DFT results

With r2SCAN+D3(BJ), we obtain for Nb$_{2}$TaMo$_{3}$W$_{3}$ [#8] (remark: doubtful: it includes the strain energy of another functional's geometry) a mixing enthalpy with respect to C2/m Nb$_{2}$TaW$_{6}$ and C2/m Nb$_{2}$TaMo$_{6}$ of -1.406 meV atom⁻¹.